* triclinic VGa₂Al₈ (P-1), Tl incorporated on the Ga sublattice, substituted fraction x = 1/6: HSE06 substitution energy 1.3 eV
* monoclinic ZnCd₅S₂SeTe₃ (Cm): OFR2 volume 29 Å³ per atom
* monoclinic MgTl₂SiTe₂Se₂ (C2): TASK hole mass (harmonic mean over directions) 0.573 m_e
* BiSb5Se2Te7 (P3m1), neutral Te-on-Sb antisite (site 4 of 5), 45-atom cell, from the pure elements: BEEF-vdW (remark: doubtful: it includes the strain energy of another functional's geometry) formation energy 1.2 eV